Computed values

We ran r²SCAN+U on KCrV$_2$O$_7$ (potassium chromium vanadium oxide) (P2/c) and found that its avg. Bader vol. (K) is 18.8 Å3, its avg. Bader vol. (Cr) is 7.6 Å3, its avg. Bader vol. (V) is 6.6 Å3 and its avg. Bader vol. (O) is 13.2 Å3.

We ran r²SCAN+rVV10 on C$_{26}$H$_{26}$Br$_2$N$_4$O$_2$ (P-1) and found that its avg. Bader vol. (C) is 9.2 Å3, its avg. Bader vol. (H) is 6.7 Å3, its avg. Bader vol. (O) is 17.5 Å3, its avg. Bader vol. (N) is 13.5 Å3 and its avg. Bader vol. (Br) is 35.8 Å3.

When intermetallic Ba$_2$Zn (Cmc2$_1$) is calculated with r2SCAN meta-GGA, the avg. Bader vol. (Ba) is 42.8 Å3 and the avg. Bader vol. (Zn) is 50.5 Å3.

When intermetallic Sc$_2$Pt$_3$Cu$_4$ (C2/m) is calculated with r2SCAN meta-GGA, the avg. Bader vol. (Sc) is 9.5 Å3, the avg. Bader vol. (Pt) is 20.2 Å3 and the avg. Bader vol. (Cu) is 12.9 Å3.

We ran r2SCAN meta-GGA on LaAsS (Pnma) and found that its avg. Bader vol. (La) is 20.7 Å3, its avg. Bader vol. (As) is 25.1 Å3 and its avg. Bader vol. (S) is 27.1 Å3.

We ran r2SCAN meta-GGA on SrSn(AsO4)2 (C2/m) and found that its avg. Bader vol. (Sr) is 18.1 Å3, its avg. Bader vol. (Sn) is 9.6 Å3, its avg. Bader vol. (As) is 7.8 Å3 and its avg. Bader vol. (O) is 15.8 Å3.

When Ga$_2$Se$_2$S (Cc) is calculated with r2SCAN meta-GGA, the avg. Bader vol. (Ga) is 14.0 Å3, the avg. Bader vol. (Se) is 31.5 Å3 and the avg. Bader vol. (S) is 31.0 Å3.

We ran r2SCAN meta-GGA on Ba$_2$MgAg$_4$Ge$_3$ (barium magnesium silver germanide) (P-4m2) and found that its avg. Bader vol. (Ba) is 26.6 Å3, its avg. Bader vol. (Mg) is 8.6 Å3, its avg. Bader vol. (Ag) is 25.1 Å3 and its avg. Bader vol. (Ge) is 24.5 Å3.

When intermetallic Sr$_2$Ag$_4$Zn$_3$Al (P-4m2) is calculated with r2SCAN meta-GGA, the avg. Bader vol. (Sr) is 19.9 Å3, the avg. Bader vol. (Ag) is 26.3 Å3, the avg. Bader vol. (Zn) is 18.9 Å3 and the avg. Bader vol. (Al) is 15.9 Å3.

When intermetallic Sr$_3$Au$_{11}$ (Immm) is calculated with r2SCAN meta-GGA, the avg. Bader vol. (Sr) is 18.3 Å3 and the avg. Bader vol. (Au) is 23.4 Å3.

When Zr$_2$BS MAX phase is calculated with r2SCAN meta-GGA, the avg. Bader vol. (Zr) is 13.3 Å3, the avg. Bader vol. (B) is 17.3 Å3 and the avg. Bader vol. (S) is 22.2 Å3.

We ran r2SCAN meta-GGA on Mg6Rh5Bi (Immm) and found that its avg. Bader vol. (Mg) is 5.4 Å3, its avg. Bader vol. (Rh) is 26.3 Å3 and its avg. Bader vol. (Bi) is 28.5 Å3.

When intermetallic Y$_5$Sc$_4$Al$_4$ (C2/m) is calculated with r2SCAN meta-GGA, the avg. Bader vol. (Y) is 21.1 Å3, the avg. Bader vol. (Sc) is 16.7 Å3 and the avg. Bader vol. (Al) is 39.4 Å3.

We ran r2SCAN meta-GGA on NpOSe (P4/nmm) and found that its avg. Bader vol. (Np) is 17.1 Å3, its avg. Bader vol. (O) is 10.8 Å3 and its avg. Bader vol. (Se) is 25.3 Å3.

We ran r²SCAN+U on Mn$_2$VF$_8$ (manganese vanadium fluoride) (I-42m) and found that its avg. Bader vol. (Mn) is 9.5 Å3, its avg. Bader vol. (V) is 6.7 Å3 and its avg. Bader vol. (F) is 12.2 Å3.

We ran r2SCAN meta-GGA on Li$_2$CeP$_2$ (lithium cerium phosphide) (P-3m1) and found that its avg. Bader vol. (Li) is 3.8 Å3, its avg. Bader vol. (Ce) is 19.7 Å3 and its avg. Bader vol. (P) is 36.1 Å3.

When Ca$_8$Sb$_5$P (I-4) is calculated with r²SCAN+rVV10, the avg. Bader vol. (Ca) is 15.1 Å3, the avg. Bader vol. (Sb) is 48.4 Å3 and the avg. Bader vol. (P) is 40.3 Å3.

We ran r2SCAN meta-GGA on intermetallic Mg$_2$TiGa (P4/mmm) and found that its avg. Bader vol. (Mg) is 6.7 Å3, its avg. Bader vol. (Ti) is 21.1 Å3 and its avg. Bader vol. (Ga) is 33.8 Å3.

We ran r²SCAN+U on Na$_6$Fe$_2$(CO$_3$)$_4$(SO$_4$) (Fddd) and found that its avg. Bader vol. (Na) is 8.5 Å3, its avg. Bader vol. (Fe) is 9.9 Å3, its avg. Bader vol. (C) is 3.3 Å3, its avg. Bader vol. (S) is 3.5 Å3 and its avg. Bader vol. (O) is 15.4 Å3.

When Mg6IrPd2 (P-3m1) is calculated with r2SCAN meta-GGA, the avg. Bader vol. (Mg) is 6.7 Å3, the avg. Bader vol. (Ir) is 33.5 Å3 and the avg. Bader vol. (Pd) is 40.2 Å3.

We ran r2SCAN meta-GGA on Ba$_4$Zn$_4$N (barium zinc nitride) (I4/mmm) and found that its avg. Bader vol. (Ba) is 30.2 Å3, its avg. Bader vol. (Zn) is 33.8 Å3 and its avg. Bader vol. (N) is 15.8 Å3.

When KLaCdO$_3$ (potassium lanthanum cadmium oxide) (P2$_1$/m) is calculated with r2SCAN meta-GGA, the avg. Bader vol. (K) is 17.6 Å3, the avg. Bader vol. (La) is 18.6 Å3, the avg. Bader vol. (Cd) is 15.8 Å3 and the avg. Bader vol. (O) is 14.8 Å3.

We ran r2SCAN meta-GGA on La$_2$Pd$_4$AgSi$_3$ (lanthanum palladium silver silicide) (P-4m2) and found that its avg. Bader vol. (La) is 21.1 Å3, its avg. Bader vol. (Pd) is 20.4 Å3, its avg. Bader vol. (Ag) is 18.0 Å3 and its avg. Bader vol. (Si) is 16.2 Å3.

We ran r2SCAN meta-GGA on Co$_3$Ta$_2$Se$_8$ (cobalt tantalum selenide) (Pbam) and found that its avg. Bader vol. (Co) is 12.2 Å3, its avg. Bader vol. (Ta) is 13.2 Å3 and its avg. Bader vol. (Se) is 27.1 Å3.